DFT results

Compound	System	Method	Remark	Binding energy (positive if bound) relative to interstitial F 7.0 Å into the Si (Fermi level at the VBM of Si) [eV]	Binding energy (positive if bound) relative to interstitial F 7.0 Å into the Si (Fermi level at mid-gap of Si) [eV]	Binding energy (positive if bound) relative to interstitial F 7.0 Å into the Si (Fermi level at the CBM of Si) [eV]
near-interface Si2O≡Si• center with added F in SiO₂/Si(001)	located in Si, interface 1 at a distance of 1.3 Å	HSE06	one site in one model; the site was built around H, so may be tight; a lower structure may be missing; not checked against measurements	2.75	3.59	3.58